Crystal & Case & Method & Remark & Mean initial-state chemical shift in O 1s binding energy with respect to the same sites in the defect-free host [eV] \\
\hline
amorphous gallium-zinc oxide (1:1 Ga:Zn) & 9 O atoms (those within 4 Å of the defect) at interstitial H (charge -1; as H on metal; nearest metals Ga at 1.6 Å, Zn at 1.7 Å, Zn at 2.7 Å, Ga at 2.7 Å and Ga at 3.2 Å) & DFT (r2SCAN) & not checked against measurements; a learned potential made the glass; usually not the lowest form at this charge; includes a lasting rearrangement of the glass; without the cell's charged background, about 0.2 eV higher per unit of positive charge & -0.14 \\